compound & space group & case & theory & theoretical bandgap energy [eV] & observed \\
\hline
h-boron nitride & - & - & rSCAN & 4.05 & band gap = 6.5 eV (hexagonal, approximate value) \\
NbSiC2 & P3m1 & +2.4% uniaxial strain along [0001], other dimensions held & r2SCAN & 0.00 & - \\